DFT results

| compound | symmetry | method | remark | E_form [eV/atom] | experiment |
|---|---|---|---|---|---|
| As2S3 | C2/m, no. 12 | SevenNet-0+D3(BJ) (machine-learned potential) | - | -0.2 | As2S3 (α, orpiment, P21/c): formation enthalpy = -85.8 kJ/mol (298.15 K) |
| W3Ta2Ge | R-3m, no. 166 | r2SCAN | - | 0.0 | - |
| AlGaNP | P-4m2, no. 115 | LAK | doubtful: it includes the strain energy of another functional's geometry | -0.6 | - |
| K2CsBr3 | P-3m1, no. 164 | rev-vdW-DF2 | - | -2.0 | - |
| RhAcH6 | R-3m, no. 166 | r2SCAN | - | -0.6 | - |
| CuNiYMg | F-43m, no. 216 | LDA | - | -0.2 | - |
| Bi2Te2O7 | C2/m, no. 12 | r2SCAN+rVV10 | - | -1.2 | - |
| Al9TiY2 | P-3m1, no. 164 | PET-OMAD-S (machine-learned potential) | - | -0.4 | - |